Calculated properties

formula, symmetry, case, theory, remark, result
stannite Cu₂HgGeS₄, -, -0.75% uniaxial strain along [110], GGA-PBEsol, -, lowest zone-center optical phonon frequency (negative if imaginary) 44.21 cm⁻¹
In2Al4P3Sb3, P3m1, -, LDA, doubtful: it includes the strain energy of another functional's geometry, E_f -0.2 eV atom⁻¹